{"compound": "CH3CH2OH(ads) → CH3CHOH(ads) + H(ads) on acetylacetonate-covered Ru(0001) (2.5 ligands/nm²)", "system": "1.59 nm² cell, acac: acetylacetonate", "method": "r2SCAN+rVV10//rev-vdW-DF2", "remark": "the same calculation in rev-vdW-DF2 missed its lab check on clean surfaces' barriers; the clean surface's cell may differ in width", "coverage-induced shift of the transition-state energy from its clean-surface value, both relative to the gas phase [eV]": 0.18}
{"compound": "indium phosphide (InP)", "space_group": "#216", "system": "interstitial H at the perfect screw dislocation, Burgers vector 1/2⟨110⟩, line along ⟨110⟩, core structure: glide set, reconstructed with a double period, one defect per 16.7 Å of line", "method": "HSE06 on r2SCAN geometries", "remark": "not checked against measurements", "lowest-formation-energy charge state in the dislocation core, EF at midgap [e]": 1, "most stable charge state in the bulk with the Fermi level at mid-gap [e]": 1, "charge transition level ε(+1/-1) at the dislocation core, relative to the bulk VBM [eV]": 1.04, "bulk defect level (+1/-1) above Ev [eV]": 1.33}
{"compound": "amorphous In-Ga-Zn oxide (In:Ga:Zn = 1:1:2)", "system": "Ga atom (bonded to 4 O; 3.83 Å from the defect) at an O vacancy (charge 0; the missing O was bonded to 1 In and 2 Zn; nearest metals Zn at 1.6 Å, Zn at 1.6 Å, In at 2.1 Å, Zn at 2.8 Å and In at 3.0 Å)", "method": "HSE06 on r2SCAN geometries", "remark": "such values missed their lab check; a learned potential made the glass", "C_Q (e²qQ/h) of ⁷¹Ga [MHz]": -19.6}
{"compound": "α-cristobalite SiO2(101) slab with single (Q3) silanols at a coverage of 4.9 nm⁻²", "system": "B atom (in a molecule with no bond to the surface; bonded to 3 O) of intact adsorbed B(OMe)3, coverage 0.61 × 10¹⁴ cm⁻²", "method": "r2SCAN on r2SCAN+rVV10 geometries", "Q_Bader of B (ground state) [e]": 2.35, "final-state partial charge on B from Bader analysis, including the charge of the core hole [e]": 2.08, "screening electrons gained by the adsorbate with the core hole (Bader count, which overstates charge transfer)": 0.08}
{"compound": "4H-SiC", "space_group": "#186", "system": "S_Si, 4H polytype, charge +2, C3v symmetry, atom: the defect's S, with 4 C as neighbours", "method": "r²SCAN", "Einstein frequency along the stiffest axis (all other atoms fixed) [cm^-1]": 486, "Einstein wavenumber along the intermediate principal axis (all other atoms fixed) [cm^-1]": 484, "lowest vibrational wavenumber from the single-atom partial Hessian (all other atoms frozen) [cm^-1]": 482}
{"compound": "bixbyite In2O3", "space_group": "Ia-3", "system": "F on O's site next to Zn on In's site, charge +1, spin 1/2, on the In site with 6 O at a mean 2.19 Å, about C1 symmetry, nucleus: In with 6 O at 2.12 to 2.39 Å, 4.78 Å from the atom with the most spin", "method": "PBEsol on HSE06 geometries", "CQ(¹¹⁵In) [MHz]": -106, "atomic spin population (Voronoi partitioning) [electrons]": -0.001}
{"compound": "clean monoclinic HfO2(-111) surface", "system": "surface Hf atom (bonded to 6 O, and to O of the adsorbate; 1.3 Å below the adsorbate-free surface's top heavy atom) beside intact adsorbed H2O2, coverage 0.76 × 10¹⁴ cm⁻²", "method": "r2SCAN ΔSCF on r2SCAN+rVV10 geometries", "remark": "its lab check passed, but had no case like this; at best metastable, as a reacted form is lower; less sure for a transition metal in a compound", "Hf 4f7/2 CLS relative to the substrate component [eV]": 0.02, "initial-state component of the Hf 4f7/2 binding energy shift with respect to the substrate line [eV]": -0.08, "ΔBE_final(Hf 4f7/2) vs. substrate peak [eV]": 0.10}
{"compound": "reaction Rh(acac)(cod)* + O* → Rh(CH3C(O)CHC(CH2)O)(cod)* + OH* on Rh(111) precovered with 7.6 O per nm²", "system": "1.57 nm² cell, acac: acetylacetonate, cod: 1,5-cyclooctadiene", "method": "RPBE//rev-vdW-DF2", "remark": "the layer rearranges into a higher form than its reference, and a lower one may exist; the layer has a lower arrangement that the search missed; the search may have missed a lower arrangement of the layer", "activation energy relative to the separately adsorbed reactants [eV]": 1.81}
{"compound": "Al(C2H5)3 adsorbed on Al-terminated θ-CuAl2(001) precovered with 3.3 (Cp) per nm²", "system": "1.83 nm² cell", "method": "r2SCAN+rVV10//rev-vdW-DF2", "remark": "a rough estimate, and no saddle; the path's top lies elsewhere", "penetration barrier through the adlayer, relative to the gas-phase molecule [eV]": 0.72}
{"compound": "the reaction SiF2I2* → SiFI2* + F* on Ni/Si-terminated NiSi(010) (axes b < a < c)", "method": "r2SCAN+rVV10//rev-vdW-DF2", "remark": "the same calculation in rev-vdW-DF2 missed its lab check; the path may rise further; only an estimate, as no saddle converged", "activation energy (Ea) relative to the adsorbed reactant state [eV]": 0.13, "transition-state energy relative to the gas-phase reactant [eV]": -0.54}
{"compound": "beta-Ga2O3", "system": "Te_O, charge +1, spin 1/2, on the O site with 3 Ga at a mean 1.91 Å, about Cs symmetry, nucleus: Ga with 4 O at 1.82 to 1.89 Å, 3.12 Å from the atom with the most spin, mean of 2 alike", "method": "HSE", "remark": "this charge is never the stable one", "⁶⁹Ga quadrupolar coupling constant CQ [MHz]": 18.3, "η_EFG": 0.40, "atomic spin population (Voronoi partitioning) [electrons]": 0.009, "site-projected net spin of s character (PAW sphere) [electrons]": -0.002, "p-projected spin magnetization within the atom's PAW sphere [electrons]": -0.002, "d-orbital spin population in the atom's PAW sphere [electrons]": 0.001}
{"compound": "non-crystalline In-Ga oxide of metal composition In:Ga = 1:5", "system": "O atom (bonded to 1 In and 2 Ga at 1.84 to 2.10 Å), quenched sample no. 4, free of defects", "method": "r²SCAN", "remark": "such values missed their lab check; a learned potential made the glass", "¹⁷O quadrupolar coupling constant C_Q [MHz]": 4.51, "quadrupolar asymmetry": 0.42}
{"compound": "conversion of the ring species cyclo[CH(O)CHCH2CH2CHCH]* to cyclo[CH(O)CHCHCH2CHCH]* with release of H* onto Ir(100)", "method": "optB88-vdW//rev-vdW-DF2", "remark": "the same calculation in rev-vdW-DF2 missed its lab check", "activation energy (Ea) relative to the adsorbed reactant state [eV]": 0.45}
{"compound": "amorphous In-Ga-Zn-O (In:Ga:Zn = 1:3:6)", "system": "O atom (bonded to 2 Ga and 1 Zn at 1.82 to 1.98 Å), quenched sample no. 7, free of defects", "method": "HSE06 on r2SCAN geometries", "remark": "such values missed their lab check; a learned potential made the glass", "¹⁷O quadrupolar coupling constant C_Q [MHz]": 5.69}
{"compound": "ferroelectric TaLiO3", "space_group": "#161", "system": "Ag_Ta", "method": "HSE", "distance between Ag and its nearest neighbor O in the -4 charge state [Å]": 2.20, "Δr(Ag) from the lattice site, q = -4 [Å]": 0.21}
{"compound": "amorphous In-Ga-Zn-O (In:Ga:Zn = 2:1:3)", "system": "O atom (bonded to 1 In, 2 Ga and 1 Zn; 3.05 Å from the defect) at interstitial H (charge -1; as a hydroxyl; nearest metals Zn at 2.3 Å, In at 2.5 Å, Zn at 2.6 Å, In at 2.8 Å and In at 2.8 Å)", "method": "HSE06 on r2SCAN geometries", "remark": "such values missed their lab check; a learned potential made the glass; it may ionize in a larger cell; metals trap two of the electrons, and in HSE06 such forms are almost never as stable as charge +1", "¹⁷O quadrupolar coupling constant C_Q [MHz]": 2.06}
{"compound": "Mo", "space_group": "Im-3m", "system": "solute Zn on the (110) surface, unreconstructed, with the step along [1-11], on the vicinal (5 4 -1) surface with terraces 11.5 Å wide, one Zn per 8.1 Å of step, with Zn in place of a step-edge Mo atom", "method": "GGA-PBEsol", "remark": "converged only to about 0.04 eV", "work function change relative to the clean surface [eV]": -0.01}
{"compound": "rutile-type TiO2–ZrO2 superlattice with (101) interfaces", "system": "2/2 cation-plane stacking, zero stress, P21/c symmetry", "method": "r2SCAN+rVV10", "remark": "not checked against measurements", "Zr effective coordination number": 6, "maximum Zr displacement from the ideal position [Å]": 0.11, "maximum O displacement from the ideal position [Å]": 0.21}
{"compound": "Cr_1 on clean NiAl(110)", "method": "RPBE", "remark": "the same calculation in r2SCAN+rVV10 missed its lab check on metal adatoms", "energy of adsorption from the free atom (negative for stable adsorption) [eV]": -2.124}
{"compound": "bixbyite Sc2O3", "system": "In_i, in the energetically most favorable arrangement on its migration route", "method": "GGA-PBEsol", "remark": "a rival form or path lies close; not checked against measurements", "trace of the relaxation volume tensor for q = +1, EF at the VBM [Å³]": 17.8, "defect relaxation volume in charge state +1 at EF = E_CBM [Å³]": 18.8}
{"compound": "non-crystalline In-Zn oxide of metal composition In:Zn = 2:1", "system": "Zn atom (bonded to 5 O; to 4 O without the defect; 2.64 Å from the defect) at interstitial H (charge -1; as a hydroxyl; nearest metals Zn at 2.4 Å, In at 2.5 Å, Zn at 2.6 Å, In at 2.8 Å and In at 3.1 Å)", "method": "HSE06 on r2SCAN geometries", "remark": "such values missed their lab check; a learned potential made the glass; metals trap two of the electrons, and in HSE06 such forms are almost never as stable as charge +1; includes a lasting rearrangement of the glass", "C_Q(⁶⁷Zn) [MHz]": 22.4}
{"compound": "Si(111) with a monolayer of Cl in on-top sites (one per top-layer Si)", "system": "one impact of a neutral 25 eV Ar atom, perpendicular incidence, target point 0.1 Å from the highest Si, line 0.10 Å from Cl lying 2.1 Å above the top and 0.10 Å from Si lying at the top, substrate at 0 K, snapshot at the projectile's force maximum", "method": "r2SCAN+rVV10 on r2SCAN geometries", "remark": "not checked against measurements; one trajectory, not a mean", "potential energy relative to the slab at rest and the projectile at infinity [eV]": 13.52}
{"compound": "Mo2N", "space_group": "I41/amd", "system": "Re migration by the interstitial mechanism", "method": "r²SCAN", "remark": "not checked against measurements; the host's order may not be its lowest; the perfect host can distort, which makes this less sure; the ideal crystal is unstable in this method; a lower, disordered structure isn't counted", "activation energy for migration in three dimensions [eV]": 0.81, "transition-state solution energy of Re, highest saddle, vs. elemental bulk Re [eV]": 7.38}
{"compound": "bare C54-phase TiSi2(001)", "system": "Si atom (bonded to 2 Si and 2 Ti of the surface) of reacted SiI4 (split into Si (on Si and Ti) and 4 × I (on Ti)), coverage 0.64 × 10¹⁴ cm⁻²", "method": "PBEsol ΔSCF on r2SCAN+rVV10 geometries", "remark": "not checked against measurements; the thin slab distorts; the surface is metastable, as it has a lower form; other products may be lower", "work-function-corrected Si 2p3/2 binding energy shift vs. Si with 4 bonded I neighbours in SiI4 vapour (Φ of the adsorbate-free surface added) [eV]": -6.34}
{"compound": "dysprosium oxide (Dy2O3)", "space_group": "#206", "system": "Ni_i", "method": "r2SCAN with HSE06 band edges", "remark": "a lower state may be missing; a further charge may be stable; the carriers may be the host's own; a charge may not be stable", "q_max (stable charge states) [e]": 4}
{"compound": "wurtzite GaN with 16.7% Be and 16.7% Ge on the cation sublattice", "system": "zero stress, single Ga32Be8Ge8N48 SQS, monodomain state", "method": "DFT-LDA", "remark": "not checked against measurements", "elastic stiffness constant C11 [GPa]": 369, "elastic stiffness constant C12 [GPa]": 128, "elastic stiffness constant C13 [GPa]": 95, "elastic stiffness constant C33 [GPa]": 409, "elastic stiffness constant C44 [GPa]": 101}
{"compound": "bare Al(111)", "system": "C atom (bonded to 2 H, O and C; one of 4 alike) of intact adsorbed Si(OEt)4, coverage 0.91 per nm²", "method": "PBEsol ΔSCF on r2SCAN+rVV10 geometries", "remark": "its lab check passed, but had no case like this; the hole is probably overscreened in this small cell", "EB(C 1s) (EF = 0, calibrated to one experimental line) [eV]": 287.46}
{"compound": "NiCl2* → NiCl* + Cl* on the Ni-terminated δ-Ni2Si(100) surface (b < a < c setting) with 11.5 H/nm² preadsorbed", "system": "lateral cell area: 1.05 nm²", "method": "harmonic transition-state theory on r2SCAN+rVV10//rev-vdW-DF2", "remark": "the same calculation in rev-vdW-DF2 missed its lab check on clean surfaces' barriers", "log10 kf(200 °C) in s⁻¹": 8.8, "log10 kf(300 °C) in s⁻¹": 9.6, "log10 kf(400 °C) in s⁻¹": 10.1, "log10 of the reactive sticking probability at 300 °C, assuming no blocking by the layer": 0.0}
{"compound": "non-crystalline Ga-Zn oxide of metal composition Ga:Zn = 1:5", "system": "O atom (bonded to 1 Ga and 2 Zn; 3.96 Å from the defect) at an O vacancy (charge +2; the missing O was bonded to 4 Zn; nearest metals Zn at 2.1 Å, Zn at 2.4 Å, Zn at 2.6 Å, Zn at 3.0 Å and Ga at 3.2 Å)", "method": "HSE06 on r2SCAN geometries", "remark": "such values missed their lab check; a learned potential made the glass; includes a lasting rearrangement of the glass", "¹⁷O quadrupolar coupling constant C_Q [MHz]": 3.44}
{"compound": "Co", "space_group": "P63/mmc", "system": "randomly placed interstitial B atoms, 6.2 per 100 lattice sites, begun with parallel moments", "method": "r2SCAN on PBEsol geometries", "remark": "many defects may have changed form on relaxing; not fully relaxed; this functional tends to overestimate metals' moments", "N(EF) [states/(eV atom)]": 0.75}
{"compound": "Ga at the Cu/TiN coincidence phase boundary with (111) planes facing each other and N-terminated TiN", "system": "solute coverage 1 atom per 0.66 nm², 4:3 coincidence cell, 30° rotation, TiN strained -2.4% and -2.4%", "method": "r²SCAN", "remark": "this method missed its lab check; an idealized interface, with no sites tried inside the TiN", "Rice-Wang strengthening energy per solute atom (positive = strengthening, negative = embrittling), solute remaining on the TiN surface [eV]": -0.80, "solute-induced change in the work of separation per unit area, with the solute left on the TiN fracture surface [J m-2]": -0.19}
{"compound": "rhombohedral AlF3", "system": "Ag_i, growth conditions chosen to minimise the dopant's formation energy, Ag chemical potential 0 eV referenced to the element", "method": "r2SCAN with HSE06 band edges", "remark": "a lower state may be missing; not checked against measurements", "formation energy (charge +1, Fermi level at VBM) [eV]": -2.84, "formation energy (charge 0, Fermi level at VBM) [eV]": 6.09, "defect formation enthalpy with the Fermi energy at midgap [eV]": 2.42}